DFT results

reaction Ru(C6H6)(chd)* → Ru(cyclo[CH2CHCHCHCHCH])(C6H6)* + H* on Al-terminated RuAl(100), chd: 1,3-cyclohexadiene; optB88-vdW//rev-vdW-DF2 (remark: the same calculation in rev-vdW-DF2 missed its lab check; the barrier may be too low, as DFT didn't follow the whole path); forward barrier E_a,fwd, referenced to the adsorbed reactant 0.80 eV; transition-state energy relative to the gas-phase reactant 0.05 eV